Cu2HgZrSe2Te2 (Fmm2) by PET-OMAD-S (machine-learned potential) (remark: without LO-TO splitting) => highest zone-center phonon 258 cm-1